First-principles data

According to r²SCAN+U, YTi(PO4)2 (space group C2) has a modulus of rigidity (G) of 50.3 GPa, a Young modulus of 124 GPa, a Poisson coefficient of 0.23, a theoretical density of 3.76 g/cm³, a bulk modulus −V(∂P/∂V) of 66.6 GPa and a universal anisotropic index of 1.7.